First-principles data

1. (001)-oriented PtZrSi2 surface in Cmcm, 3.9 Å thin film: DFT-r2SCAN E_surf 1.63 J m-2
2. V2Nb3Ta2N7 in P3m1, Cl dopant on a N site (Cl_N) (site 4 of 7), 4.76% Cl-doped: DFT-r2SCAN (remark: doubtful) total spin magnetic moment of the cell 0.196 Bohr magnetons, max. atomic spin moment m_s 0.061 Bohr magnetons
3. BaMg2Ag4 in I4/mmm, Cd substituting for Mg, 1 in 8: SG4 near-Fermi-level density of states (DOS, window half-width ≈ 0.4 eV) 0.392 states/eV per atom
4. Cu2UAs2 in P-3m1, Sn dopant on an As site (Sn_As), 1-in-18 replacement: DFT-PBEsol a-axis length 4.021 Å, lattice parameter c 6.474 Å, mean distance between the dopant and its 4 nearest neighbours 2.558 Å, per-atom volume change ΔV/V_0 1.001 %
5. spinel Ni2GeO4, Au dopant on a Ge site (Au_Ge), 1-in-4 replacement: DFT-HSE06 (remark: doubtful) computed maximum gap around the Fermi energy 1.394 eV, computed HOMO-LUMO gap 0.000 eV, total spin magnetic moment of the cell 13 Bohr magnetons, max. atomic spin moment m_s 1.684 Bohr magnetons
6. geikielite (MgTiO3) in R-3, Gd substituting for Ti, 1 in 8: DFT-PBEsol total spin magnetic moment of the cell 6 Bohr magnetons, max. atomic spin moment m_s 6.532 Bohr magnetons
7. (110)-oriented MoCuO4 surface in Cmcm, 4.8 Å thin film: HISS computed E_g 4.42 eV
8. Sn2CdAg2Au4 in Cm: DFT-HSE06 enthalpy of formation -0.07 eV/atom
9. Mo2WSTe3Se2 in Cm: r²SCAN+rVV10 (remark: doubtful) electron effective mass 0.63 m_0
10. Al2Fe6B in P-62m, neutral B on the Al site (B_Al), 27-atom simulation cell, with respect to the elemental phases: r²SCAN+rVV10 formation enthalpy 0.83 eV
11. (110)-oriented AuVNb2 surface in P4/mmm, 6.8 Å thin film: r²SCAN+SOC vacuum work function 4.39 eV
12. (110)-oriented AuV8 surface in I4/mmm, 6.3 Å thin film: DFT-PBEsol near-Fermi-level density of states (DOS, window half-width ≈ 0.2 eV) 1.714 states/eV per atom
13. PbZr2O2 in I4/mmm: DFT-HSE06 enthalpy of formation -2.16 eV/atom
14. W3TaS7Te in P3m1, neutral S vacancy (V_S) (site 7 of 7), 36-atom simulation cell, with respect to the elemental phases: BEEF-vdW (remark: doubtful: it includes the strain energy of another functional's geometry) formation enthalpy 2.77 eV
15. Ti3MoSi4 in Cmc21: DFT-r2SCAN near-Fermi-level density of states (DOS, window half-width ≈ 0.4 eV) 0.554 states/eV per atom
16. Fe2Nb2O7 in C2/m, (010) surface, 8.1 Å film: DFT-PBEsol ionization potential 5.16 eV
17. Zn2Fe in I4_1/amd: PBEsol+DMFT largest screened d-shell local moment in the paramagnetic phase 1.583 Bohr magnetons, largest equal-time local magnetic moment of any d shell 2.123 Bohr magnetons, effective mass enhancement 4.891
18. Ca2Ni2GaC in Immm, (100) surface, 4.0 Å film: MACE-MPA-0 (machine-learned potential) E_surf 1.04 J m-2
19. VSe5 in Cmcm, sheet, 2 layers: rVV10 (remark: doubtful: the k-mesh, or the interpolation on it, may be too coarse) near-Fermi-level density of states (DOS, window half-width ≈ 0.2 eV) 0.128 states/eV per atom
20. InTi in Pmma: HSEsol computed E_g 0.00 eV
21. ZnRuBaP, (100) thin film, film thickness ~8 Å, plane indexed on the ordered lattice: DFT-HSE06 computed E_g 0.00 eV
22. (11-20)-oriented NaN3 surface in R-3m, 10.9 Å thin film: r²SCAN+rVV10 ionization potential 5.47 eV
23. CdZn3Be4S2Te6 in Fmm2: MACE-MPA-0 (machine-learned potential) transverse wave speed c_T in a polycrystalline solid 2.211 km/s, Θ_D (elastic) 253.0 K
24. Ti7GdC8 in P4/mmm, dopants on mutually distant sites: DFT-PBEsol near-Fermi-level density of states (DOS, window half-width ≈ 0.4 eV) 0.214 states/eV per atom, degree of spin polarisation around E_F 0.74 %, total spin magnetic moment of the cell 13.56 Bohr magnetons, max. atomic spin moment m_s 6.678 Bohr magnetons, pair interaction energy (negative = attractive) 0.007 eV